{"compound": "Cs2SiOSe2", "space_group": "C2/m", "method": "r2SCAN+rVV10", "conduction-band density-of-states effective mass [m0]": 0.37, "NC (300 K) [cm^-3]": 5.8e+18, "ΔE to next CB [eV]": 0.85, "effective mass of holes [m0]": 3.2, "mdh* [m0]": 6.0, "300 K effective density of valence-band states NV [cm^-3]": 3.7e+20}
{"compound": "LiTlMg2Cl6", "space_group": "C2/c", "method": "r2SCAN+rVV10", "average Bader volume of Li [Å3]": 3.6, "average Bader volume of Tl [Å3]": 30.8, "average Bader volume of Mg [Å3]": 6.2, "average Bader volume of Cl [Å3]": 36.9}
{"compound": "Zr4AlN2", "space_group": "Cmcm", "method": "r²SCAN", "Bader partial charge averaged over Zr sites [e]": 1.34, "Bader partial charge averaged over Al sites [e]": -1.43, "Bader partial charge averaged over N sites [e]": -1.95}
{"compound": "Sc2Ni2Ge", "space_group": "Immm", "method": "r²SCAN", "interband ε2 at 3 eV": 12, "interband ε2 at 5 eV": 8.1}